DFT results

(110)-oriented zinc-blende CdSe surface, t_film = 10.8 Å by HSE06@PBE → electron affinity (EA) 4.16 eV [observed: CdSe (P63mc): electron affinity = 4.95 eV (approximate value)]
Ta2WMo2 (space group Fmmm) by EAM (force field) → bulk modulus B_0 245 GPa